Relaxed structures from a DFT study of the ligand transfer F* + HCl → Cl* + HF, which hands Cl to a top Sn atom (originally bonded to 5 O and 1 F) on fluorinated rutile SnO2(110), with 9.3 F per nm²

They can include metastable forms and reference structures, such as a clean host or a free molecule. Learned potentials proposed many of the starting structures, and made any amorphous part.

A slab (ClF24HO84Sn48), relaxed in r2SCAN+rVV10 with the first 78 atoms held:
158
Lattice="11.7086 0 0 4.0184 10.9974 0 0 0 30" pbc="T T F"
F 2.622 1.834 6.001
F 5.241 3.667 6.001
F 7.865 5.499 6.001
F 10.487 7.33 6.001
F 13.108 9.16 6
F 4.019 10.996 6
F 7.162 0.92 6.77
F 9.783 2.751 6.77
F 12.404 4.586 6.769
F 3.317 6.419 6.77
F 5.939 8.251 6.77
F 8.559 10.085 6.769
Sn 11.705 0.003 7.896
Sn 2.618 1.837 7.897
Sn 5.239 3.67 7.898
Sn 7.86 5.502 7.898
Sn 10.481 7.336 7.897
Sn 13.102 9.168 7.897
O 9.626 0.187 8.003
O 4.697 1.655 8.011
O 12.247 2.02 8.004
O 7.318 3.487 8.01
O 3.159 3.853 8.006
O 9.939 5.321 8.011
O 5.781 5.686 8.006
O 12.56 7.154 8.012
O 8.402 7.519 8.005
O 3.473 8.987 8.01
O 11.023 9.352 8.005
O 6.094 10.82 8.011
Sn 5.851 0.004 8.1
Sn 8.472 1.837 8.101
Sn 11.093 3.67 8.098
Sn 13.714 5.503 8.1
Sn 4.627 7.336 8.1
Sn 7.248 9.169 8.099
O 7.161 0.921 9.353
O 9.782 2.755 9.352
O 12.402 4.587 9.352
O 3.316 6.42 9.352
O 5.937 8.254 9.352
O 8.558 10.087 9.352
O 11.704 0.006 9.982
O 2.617 1.838 9.983
O 5.239 3.671 9.983
O 7.86 5.503 9.983
O 10.481 7.336 9.983
O 13.102 9.17 9.983
Sn 1.308 0.92 11.277
Sn 3.929 2.753 11.277
Sn 6.55 4.586 11.278
Sn 9.171 6.419 11.278
Sn 11.792 8.252 11.277
Sn 14.413 10.085 11.277
O 9.217 0.772 11.363
Sn 7.162 0.921 11.416
O 5.106 1.071 11.364
O 11.839 2.604 11.364
Sn 9.783 2.753 11.415
O 7.727 2.903 11.363
O 2.751 4.437 11.364
Sn 12.404 4.586 11.414
O 10.348 4.736 11.364
O 5.373 6.27 11.362
Sn 3.317 6.42 11.415
O 12.969 6.569 11.362
O 7.994 8.103 11.363
Sn 5.938 8.252 11.415
O 3.882 8.402 11.363
O 10.614 9.936 11.362
Sn 8.559 10.085 11.415
O 6.503 10.235 11.362
O 11.706 0.004 12.594
O 2.618 1.837 12.595
O 5.239 3.671 12.595
O 7.86 5.504 12.595
O 10.482 7.336 12.595
O 13.102 9.169 12.594
O 7.16 0.922 13.454
O 9.781 2.755 13.454
O 12.403 4.588 13.453
O 3.316 6.42 13.453
O 5.938 8.253 13.454
O 8.558 10.087 13.454
Sn 11.703 0.004 14.634
Sn 2.618 1.838 14.63
Sn 5.239 3.671 14.633
Sn 7.86 5.504 14.633
Sn 10.48 7.336 14.63
Sn 13.103 9.171 14.634
O 9.648 0.155 14.678
O 4.674 1.689 14.686
O 12.27 1.986 14.684
O 7.294 3.522 14.687
O 3.183 3.821 14.682
O 9.915 5.354 14.686
O 5.804 5.653 14.684
O 12.537 7.188 14.689
O 8.424 7.486 14.682
O 3.45 9.019 14.681
O 11.047 9.318 14.685
O 6.07 10.853 14.689
Sn 5.851 0.005 14.772
Sn 8.472 1.838 14.772
Sn 11.093 3.67 14.771
Sn 13.714 5.504 14.771
Sn 4.627 7.337 14.77
Sn 7.248 9.17 14.771
O 7.163 0.92 16.067
O 9.783 2.752 16.067
O 12.406 4.583 16.064
O 3.319 6.418 16.065
O 5.938 8.25 16.065
O 8.561 10.083 16.065
O 11.695 0.005 16.696
O 2.619 1.845 16.692
O 5.237 3.674 16.696
O 7.857 5.507 16.696
O 10.473 7.338 16.691
O 13.106 9.179 16.696
Sn 1.309 0.923 17.934
Sn 3.929 2.756 17.95
Sn 6.548 4.589 17.948
Sn 9.168 6.42 17.95
Sn 11.789 8.251 17.934
O 5.082 1.105 18.041
O 11.86 2.574 18.044
O 7.703 2.938 18.039
O 10.323 4.771 18.039
O 12.944 6.598 18.028
O 3.857 8.438 18.043
O 10.636 9.905 18.044
Sn 14.411 10.089 17.97
O 6.484 10.269 18.029
O 9.239 0.74 18.056
O 2.776 4.407 18.051
Sn 12.403 4.587 18.15
O 5.393 6.24 18.053
O 8.013 8.07 18.051
Sn 7.16 0.922 18.154
Sn 9.782 2.756 18.154
Sn 3.312 6.424 18.151
Sn 5.935 8.257 18.151
Sn 8.559 10.086 18.151
F 0.03 0.003 19.269
F 2.617 1.836 19.273
F 5.24 3.672 19.28
F 7.858 5.502 19.28
F 10.482 7.336 19.272
F 13.093 9.136 19.269
F 12.401 4.596 20.048
F 8.552 10.091 20.049
F 7.155 0.936 20.053
F 9.772 2.77 20.051
F 3.3 6.448 20.051
F 5.917 8.275 20.051
Cl 13.915 10.77 21.78
H 14.637 9.767 22.122

A slab (ClF24HO84Sn48), relaxed in r2SCAN+rVV10 with the first 78 atoms held:
158
Lattice="11.7086 0 0 4.0184 10.9974 0 0 0 30" pbc="T T F"
F 2.622 1.834 6.001
F 5.241 3.667 6.001
F 7.865 5.499 6.001
F 10.487 7.33 6.001
F 13.108 9.16 6
F 4.019 10.996 6
F 7.162 0.92 6.77
F 9.783 2.751 6.77
F 12.404 4.586 6.769
F 3.317 6.419 6.77
F 5.939 8.251 6.77
F 8.559 10.085 6.769
Sn 11.705 0.003 7.896
Sn 2.618 1.837 7.897
Sn 5.239 3.67 7.898
Sn 7.86 5.502 7.898
Sn 10.481 7.336 7.897
Sn 13.102 9.168 7.897
O 9.626 0.187 8.003
O 4.697 1.655 8.011
O 12.247 2.02 8.004
O 7.318 3.487 8.01
O 3.159 3.853 8.006
O 9.939 5.321 8.011
O 5.781 5.686 8.006
O 12.56 7.154 8.012
O 8.402 7.519 8.005
O 3.473 8.987 8.01
O 11.023 9.352 8.005
O 6.094 10.82 8.011
Sn 5.851 0.004 8.1
Sn 8.472 1.837 8.101
Sn 11.093 3.67 8.098
Sn 13.714 5.503 8.1
Sn 4.627 7.336 8.1
Sn 7.248 9.169 8.099
O 7.161 0.921 9.353
O 9.782 2.755 9.352
O 12.402 4.587 9.352
O 3.316 6.42 9.352
O 5.937 8.254 9.352
O 8.558 10.087 9.352
O 11.704 0.006 9.982
O 2.617 1.838 9.983
O 5.239 3.671 9.983
O 7.86 5.503 9.983
O 10.481 7.336 9.983
O 13.102 9.17 9.983
Sn 1.308 0.92 11.277
Sn 3.929 2.753 11.277
Sn 6.55 4.586 11.278
Sn 9.171 6.419 11.278
Sn 11.792 8.252 11.277
Sn 14.413 10.085 11.277
O 9.217 0.772 11.363
Sn 7.162 0.921 11.416
O 5.106 1.071 11.364
O 11.839 2.604 11.364
Sn 9.783 2.753 11.415
O 7.727 2.903 11.363
O 2.751 4.437 11.364
Sn 12.404 4.586 11.414
O 10.348 4.736 11.364
O 5.373 6.27 11.362
Sn 3.317 6.42 11.415
O 12.969 6.569 11.362
O 7.994 8.103 11.363
Sn 5.938 8.252 11.415
O 3.882 8.402 11.363
O 10.614 9.936 11.362
Sn 8.559 10.085 11.415
O 6.503 10.235 11.362
O 11.706 0.004 12.594
O 2.618 1.837 12.595
O 5.239 3.671 12.595
O 7.86 5.504 12.595
O 10.482 7.336 12.595
O 13.102 9.169 12.594
O 7.161 0.92 13.454
O 9.783 2.754 13.454
O 12.404 4.585 13.453
O 3.318 6.417 13.452
O 5.941 8.251 13.453
O 8.56 10.084 13.453
Sn 11.704 0.002 14.636
Sn 2.618 1.837 14.63
Sn 5.239 3.669 14.632
Sn 7.861 5.503 14.633
Sn 10.482 7.335 14.63
Sn 13.105 9.17 14.636
O 9.649 0.155 14.681
O 4.674 1.688 14.682
O 12.271 1.985 14.691
O 7.295 3.521 14.684
O 3.183 3.82 14.686
O 9.916 5.353 14.683
O 5.804 5.652 14.686
O 12.538 7.187 14.685
O 8.426 7.485 14.686
O 3.452 9.017 14.676
O 11.048 9.318 14.691
O 6.07 10.852 14.686
Sn 5.852 0.004 14.772
Sn 8.472 1.837 14.771
Sn 11.093 3.67 14.773
Sn 13.714 5.503 14.767
Sn 4.628 7.336 14.767
Sn 7.249 9.169 14.771
O 7.162 0.923 16.065
O 9.781 2.754 16.066
O 12.404 4.591 16.065
O 3.315 6.423 16.061
O 5.934 8.253 16.064
O 8.555 10.089 16.064
O 2.622 1.838 16.692
O 5.239 3.667 16.695
O 7.862 5.5 16.695
O 10.484 7.326 16.691
O 13.119 9.169 16.699
O 15.719 10.987 16.701
Sn 1.308 0.921 17.936
Sn 3.93 2.752 17.95
Sn 6.551 4.583 17.946
Sn 9.171 6.417 17.949
Sn 11.791 8.253 17.933
O 9.241 0.737 18.049
O 5.082 1.102 18.044
O 11.864 2.576 18.03
O 7.706 2.934 18.044
O 2.779 4.406 18.048
O 10.326 4.769 18.046
O 5.392 6.232 18.031
O 12.955 6.601 18.049
O 8.02 8.068 18.031
O 10.633 9.903 18.026
Sn 14.415 10.083 17.986
O 6.479 10.262 18.048
Sn 3.319 6.415 18.141
Sn 5.942 8.249 18.148
O 3.86 8.429 18.067
Sn 7.163 0.917 18.152
Sn 9.785 2.751 18.153
Sn 12.404 4.586 18.15
Sn 8.559 10.085 18.15
F 11.717 0.04 19.275
F 2.617 1.837 19.272
F 5.24 3.672 19.278
F 7.855 5.505 19.277
F 10.483 7.338 19.27
F 13.064 9.166 19.272
F 7.154 0.918 20.049
F 9.791 2.757 20.05
F 12.42 4.589 20.048
F 5.963 8.187 20.046
F 8.56 10.073 20.047
F 3.352 6.413 20.057
H 3.517 7.957 21.221
Cl 14.999 9.144 21.676
